[HSE06-D3(BJ)//r2SCAN+rVV10] amorphous Al2O3 surface with an OH density of 7.2 nm⁻², reaction WF6 → WF5* + F* at a full inhibitor layer of aniline (bound by aniline + OH* → C6H6N* + H2O; 4.5 per nm²), surface cell area 1.11 nm² (remark: not checked against measurements; a higher saddle may lie on the way; one patch of a glass that a learned potential made; the slab has a lower form): TS energy relative to separated reactants = 2.30 eV, activation energy from the adsorbed state = 2.59 eV, increase in TS energy caused by the inhibitor, relative to the uninhibited surface, each at its best site = 3.80 eV
[transition-state theory on r2SCAN+rVV10] amorphous SiO2 with 4.1 OH per nm², reaction O-H* + RuO4 → O-RuO3(OH)* at a full inhibitor layer of HCOOH (bound by HCOOH + OH* → CHO2* + H2O; 4.1 per nm²), less one molecule per cell,, 1.45 nm² cell, gas at 10 Pa (remark: not checked against measurements; one patch of a glass that a learned potential made; the slab has a lower form; with estimated vibrations): log10 of the first-order pre-exponential factor for reaction of the adsorbed species in s⁻¹ at 250 °C = 11.2, log10 of the rate constant from the adsorbed state in s⁻¹ at 250 °C = -3.4
[r2SCAN+rVV10] β-Ga2O3 film (C2/m phase, (010) orientation, free-standing, 10 cation layers), orientation given for a 12.2 × 3.0 × 5.8 Å bulk cell, each surface with 3 NH in place of 3 O per 69 Å² (remark: not checked against measurements): mean bond length of N bound to 4 cations (inside the film) = 1.96 Å, mean Bader charge of N bound to 4 cations (inside the film) = -1.59 e
[HISS] oxygen interstitial in melt-quenched amorphous InGaZnO4 (270 K/ps), at a site where it rests at charge 0 as a peroxide ion, with O bonded to Ga at 1.98 Å, Ga at 2.12 Å, and O bonded to In at 2.09 Å, In at 2.22 Å (remark: a learned potential made the glass; not checked against measurements, and a related check on crystals missed; one site in one model): trap depth Ec − Et (-2/0) = 1.66 eV, trap level Et − Ev (-2/0) = 1.53 eV
[RPBE//rev-vdW-DF2] the reaction SiIN(C(CH3)(NCH3))(CH3)* → SiN(C(CH3)(NCH3))(CH3)* + I* on Ru/Si-terminated CsCl-type RuSi(110) (remark: the surface itself rearranges): ETS − EIS, with the adsorbed reactant as initial state = 0.40 eV
[rev-vdW-DF2] pristine (110) facet of Mo, ordered monolayer of the thiol C10H5F17S (R-SH → RS* + ½ H2, R = 1H,1H,2H,2H-perfluorodecyl), areal density 2.86 nm⁻², 1-molecule supercell (remark: not checked against measurements): reaction energy per molecule relative to the uncoated surface and gas-phase molecules (negative = favorable) = -3.17 eV, areal reaction energy ΔE/A (uncoated surface and gas as reference, ΔE < 0 favorable) = -9.1 eV/nm², φ (uncoated substrate) = 4.85 eV
[transition-state theory with Eckart tunneling on CCSD(T)//ωB97X-D3(BJ)] gas-phase reaction WCl5 + HI → WCl4I + HCl (remark: the same calculation in ωB97M-V missed its lab check on rates; strong spin-orbit coupling is left out; its basis overbinds saddles with such heavy atoms, so the barrier is probably too low): log10 k at 100 °C (high-pressure limit, k in cm³ molecule⁻¹ s⁻¹) = -15.3, log10 k at 200 °C (high-pressure limit, k in cm³ molecule⁻¹ s⁻¹) = -14.9, log10 k at 300 °C (high-pressure limit, k in cm³ molecule⁻¹ s⁻¹) = -14.5, log10 k at 400 °C (high-pressure limit, k in cm³ molecule⁻¹ s⁻¹) = -14.2
[r2SCAN-D4//PBE0-D3(BJ)] gas-phase reaction In(OiPr)3 + H2O → In(OH)(OiPr)2 + iPrOH (remark: not checked against measurements): ΔH_298K for the reaction = 7.6 kJ/mol
[PBEsol] Hf0.5Zr0.5O2 with the tetragonal P42/nmc structure, Hf16Zr16O64 SQS supercell, one configuration, matched to the polar phase's (101) plane at -1% biaxial strain, own lowest-energy orientation (remark: the same calculation in r2SCAN+rVV10 missed its lab check): mean strain-clamped static permittivity, electronic plus ionic = 52.7, static ε^S33 in the film frame, fourfold axis at ~45° to the film normal = 48.8, lowest eigenvalue of the clamped static dielectric tensor = 18.7, intermediate principal component of the static permittivity tensor (clamped) = 64.6, maximum principal static dielectric constant, strain-clamped = 74.7
[r2SCAN + T-matrix and Boltzmann transport] 4H-SiC (P63mc), Mo on C's site, 4H polytype, hexagonal (h) C site, charge +2, Mo relaxed off the site, like an interstitial beside a vacancy, no free-carrier scattering, 1e20 defects/cm³, averaged over directions (remark: this method missed its lab check on dopants that give free carriers; the defect's scattering is probably a little low): κph at T = 200 K = 185 W/(m K), κph at T = 400 K = 94.0 W/(m K), κph at T = 600 K = 69.1 W/(m K)
[rev-vdW-DF2//r2SCAN+rVV10] clean (0001) surface of ruthenium, H2O adsorbed on a full inhibitor layer of acetic acid (bound by AcOH → C2H3O2* + ½ H2; 7.6 per nm²), surface cell area 1.57 nm² (remark: r2SCAN+rVV10 missed its lab check on layers' densities and losses; includes a rearrangement of the surface): molecular adsorption energy (negative if bound) = -0.45 eV
[rev-vdW-DF2//r2SCAN+rVV10] Cl-covered Cu(111) at a coverage of 18.2 Cl atoms/nm², starting from the clean surface, reaction 1/2 Cl2(g) → Cl(surface), 0.66 nm² supercell (remark: r2SCAN+rVV10 missed its lab check; a rebuilt layer, which a real surface needn't reach; r2SCAN+rVV10's magnetism here may be an artefact): average reaction energy from zero to this coverage = -1.30 eV, mean reaction energy between 13.7 nm⁻² and this coverage = -1.02 eV
[r2SCAN+rVV10] non-crystalline SiCN hydrogenated to 39 at.% H (cell formula Si36N22C28H54), reaction Si-N + HBr → Si-Br + H-N of one molecule with one Si-N bond, at one 1.77 Å bond picked as typical, with the attacked Si bonded to 3 N and 1 C, and the leaving N to 3 Si at angles of 118° and 122° to the bond, at the transition state (remark: the glass is a bond-switching model; the highest of 2 saddles): separation between the Si under attack and the departing N = 2.37 Å, internuclear distance r between the attacked silicon and the bromine of the attacking molecule = 2.83 Å, distance between the attacking molecule's bromine and the transferring hydrogen = 3.79 Å, distance of the transferred hydrogen atom from the leaving nitrogen atom = 1.03 Å
[ωB97X-D3(BJ)] gaseous NiH(dmap)⁺, doublet, cation of: (1-dimethylamino-2-propoxo)hydridonickel: zero-point vibrational energy (ZPVE) = 4.979 eV
[scalar-relativistic r2SCAN] isolated neutral Cs–Au atom pair, b = 0 trajectory on the lowest electronic state found, as a function of relative translational energy (remark: not checked against measurements): apsis of the collision at 1 eV = 2.104 Å, apsis of the collision at 3 eV = 1.999 Å, apsis of the collision at 10 eV = 1.800 Å, apsis of the collision at 30 eV = 1.564 Å, apsis of the collision at 100 eV = 1.285 Å, apsis of the collision at 300 eV = 1.038 Å
[DD-PBE0 on HSE06 geometries] monoclinic HfO2 (P2_1/c, monoclinic), B_Hf, charge 0, spin 1/2, about C1 symmetry, nucleus: Hf with 7 O at 2.03 to 2.23 Å, 2.23 Å from the atom with the most spin: integrated spin magnetization in the atom's Voronoi volume = -0.005 electrons
[HISS] a Ge dangling bond (backed by three Ge) near the interface of GeO2 on Ge(001) (model 2), 2.3 Å into the Ge from interface 1 (remark: one site in one model; one charge is only metastable; the same calculation in HSE06 failed its lab check on Si and SiC): (+1/0) charge transition level above the Ge VBM = -0.14 eV
[r2SCAN+rVV10] Cl-covered Ir(111) at a coverage of 7.9 Cl atoms/nm², starting from the clean surface, 0.76 nm² supercell: mean Bader charge on adsorbed Cl coordinated to 3 Ir at the fcc site = -0.28 e, mean bonded Cl–Ir interatomic distance for added chlorine occupying an fcc hollow and attached to 3 Ir = 2.445 Å
[r2SCAN+rVV10] initially bare NiSi(010), in the setting Pnma, whose b is the shortest axis, after adsorbing 3.5 I per nm², removal of one surface atom as NiI2(g), 1.13 nm² cell (remark: not checked against measurements; a rebuilt layer, which a real surface needn't reach; an upper bound; the starting surface has a lower form): removal energy at the easiest site found, with any ligands taken from the surface = 5.13 eV
[r2SCAN-D4/SMD//B3LYP-D4 with no outer waters] aqueous conversion of [Ti(NH3)(OH)4] (trigonal bipyramidal, singlet) to [TiO(NH3)(OH)2] (tetrahedral, singlet), stoichiometry completed with H₂O(l) (remark: not checked against measurements): standard Gibbs energy difference (products − reactants) at 25 °C = 20.0 kJ/mol
[B2GP-PLYP-D3(BJ)//ωB97X-D3(BJ)] reaction SiCl4(g) + e⁻ → SiCl3⁻(g) + Cl(g) (remark: not checked against measurements): minimum energy thermochemically required for the reaction at 0 K = 1.75 eV
[r2SCAN ΔSCF on r2SCAN+rVV10 geometries] clean NiAl(110) slab, surface Al atom (bonded to 6 Ni and 3 Al, and to F and C of the adsorbate; 0.1 Å above the adsorbate-free surface's top heavy atom) beside reacted hexafluorobutadiene (split into 2 × F (on Al) and C4F4 (on Al and Ni)), adsorbed at an areal density of 1.08/nm² (remark: its lab check passed, but had no case like this; its calibration, in a metal, may not carry over; other products may be lower): Al 2p3/2 binding energy (referenced to the Fermi level, calibrated to one measured line) = 73.39 eV
[PBE0-D3(BJ)/SMD//B3LYP-D4] H2O2 + SiCl(SiH3)3 reaction yielding HCl + Si(OOH)(SiH3)3 in water, pure water as a continuum only, non-dissociated solutes at 1 mol/L (remark: checked against only a few measurements): Gibbs free energy of reaction at 25 °C = 42.6 kJ/mol
[r2SCAN+rVV10 with PBEsol's Born charges and ε∞] perovskite BaTiO3 with 2 Al substituting for Ti and 1 O vacancy per 8 formula units, lowest arrangement found, stress-free, space group P4mm, pseudocubic axes a ≤ b ≤ c, single domain at 0 K and fixed strain (remark: this method missed its lab check; the cell is polar, so this may be a frozen ferroelectric's response): effective dielectric constant along the b axis over a ±1 MV/cm field range = 95.9, induced polarisation along the b axis at 1 MV/cm = 8.40 μC cm⁻², charged energy density for a b-axis field of 1 MV/cm = 3.54 J/cm³
[unimolecular rate theory on ωB97M(2)//PBE0-D3(BJ)] gaseous Al(C2H5)2F, 10 Pa diluted in 100 Pa N2 (remark: the same calculation in ωB97M-V missed its lab check on main-group rates): log10 of the total unimolecular decomposition rate constant in s⁻¹ at 100 °C, one-step channels = -8.8, log10 of the total unimolecular decomposition rate constant in s⁻¹ at 200 °C, one-step channels = -4.3, log10 of the total unimolecular decomposition rate constant in s⁻¹ at 300 °C, one-step channels = -1.3, log10 of the total unimolecular decomposition rate constant in s⁻¹ at 400 °C, one-step channels = 0.9, onset temperature of one-step unimolecular decomposition, criterion k_tot = 0.01 s⁻¹ = 270 °C
[RPBE ΔSCF on r2SCAN+rVV10 geometries] pristine C54 TiSi2(001), surface Si atom (bonded to Ti and 2 Si, and to F and N of the adsorbate; 0.7 Å above the adsorbate-free surface's top heavy atom) beside reacted NF3 (split into N (on Si and Ti), F (on Si) and 2 × F (on Ti)), adsorbed at an areal density of 0.64/nm² (remark: its lab check passed, but had no case like this; the thin slab distorts; the surface is metastable, as it has a lower form; other products may be lower): Si 2p3/2 binding energy (referenced to the Fermi level, calibrated to one measured line) = 100.91 eV, ΔBE(Si 2p3/2) vs. the substrate peak = 1.83 eV
[r2SCAN on r2SCAN+rVV10 geometries] amorphous Si3N4, one Kr atom (remark: not checked against measurements; a learned potential made the glass; in some cells a lower path may be missing): median percolation barrier for permeation through 5 glass cells, each measured from the free gas = 9.36 eV, migration barrier from the lowest-energy site to the highest saddle point on the most favorable path through the glass, median across 5 simulation cells = 7.03 eV
[RPBE on rescaled rev-vdW-DF2 geometries] Ti substituting for one Al atom in the top layer of Al/Co-terminated CoAl(110) (remark: the same calculation in rev-vdW-DF2 missed its lab check on pure metals): energy to replace one aluminum atom with titanium using the elemental solids as reservoirs = 0.07 eV, energy of segregation from the corresponding site 4.1 Å deep to this site (negative if favorable) = 0.08 eV
[r²SCAN] amorphous oxide with a metal composition of In:Ga:Zn = 2:1:1, In atom (with a share of the trapped electrons; neighbours O at 2.18, 2.26, 2.35 and 2.46 Å; nearest metal Zn at 2.60 Å; 4.01 Å from the defect) at interstitial H (charge -1; as a hydroxyl; nearest metals In at 2.5 Å, Zn at 2.5 Å, In at 2.6 Å, In at 2.6 Å and Zn at 2.7 Å) (remark: not checked against measurements; a learned potential made the glass; metals trap two of the electrons, and in HSE06 such forms are almost never as stable as charge +1; without the cell's charged background, about 0.2 eV higher per unit of positive charge; with the core hole its sign may differ): In 1s binding energy shift in the initial-state approximation, relative to the In mean in the pristine film = 0.34 eV, initial-state In 1s core-level binding energy shift relative to the same atom in the defect-free structure = -0.02 eV
[HSE06 on r2SCAN geometries] amorphous Ga-Zn-O with Ga:Zn = 1:5, O atom (neighbours Zn at 1.97 Å (which has 4 O), Zn at 1.98 Å (4 O), Zn at 2.02 Å (4 O), Zn at 2.05 Å (4 O); 2.67 Å from the defect) at interstitial H (charge 0; as H on metal; nearest metals Zn at 1.7 Å, Zn at 1.8 Å, Zn at 3.0 Å, Zn at 3.2 Å and Zn at 3.3 Å) (remark: a learned potential made the glass; this form is never the stable one in HSE06): contact hyperfine parameter for O-17 = -15.7 MHz, oxygen-17 principal hyperfine parameter A of smallest magnitude = -2.9 MHz, principal value of A(¹⁷O) with the second-largest magnitude = -3.1 MHz, ¹⁷O HFC tensor principal value of greatest magnitude = -41.0 MHz
[HSE06 on r2SCAN geometries] amorphous form of In2O3, In atom (bonded to 6 O at 2.07 to 2.34 Å) (the higher in coupling of 2 such), undefected host, quenched structure no. 1 (remark: such values missed their lab check, which had only other elements; a learned potential made the glass): ¹¹⁵In quadrupolar coupling constant C_Q = 259 MHz
[PBE0-D3(BJ)] gas-phase reaction AsH2Et → AsH2 + Et: r(As-C), leaving ligand, reactant geometry = 1.975 Å, total Wiberg-Mayer bond order to the leaving ligand = 0.99, relaxed bond stiffness (inverse compliance) of the bond being cleaved = 232 N/m, atoms-in-molecules (AIM) charge on the leaving ligand in the reactant = -0.24 e, De to unrelaxed fragments = 297 kJ/mol